| crystal | case | method | remark | distance from the film's outermost cations to the electrode's first plane [Å] | buckling of the electrode's first plane [Å] | Bader charge of the nearer half of the electrode [e/nm²] | mean Bader charge of the film's outermost N [e] | greatest height of the film's N beyond its outermost cations [Å] |
|---|---|---|---|---|---|---|---|---|
| wurtzite-phase GaN(0001) layer between two platinum (111) contacts held at the same potential | 8 cation planes thick, fcc Pt strained to fit the film, abrupt single-domain model, at the interface that the polarization points away from | r2SCAN+rVV10 | not checked against measurements | 2.68 | 0.34 | 1.56 | -1.36 | 0.59 |